perovskite BaTiO3 with 6 Nd for Ba and 6 Al for Ti in 8 formula units, one quasi-random cell, stress-free, space group Ama2 by r2SCAN+rVV10 (remark: not checked against measurements) -> ECoN(Nd) 10.5, maximum Nd displacement from the ideal position 0.13 angstrom, mean bond distance around Al 1.911 angstrom, shortest Al bond length 1.892 angstrom, ECoN(Al) 6, maximum Al displacement from the ideal position 0.03 angstrom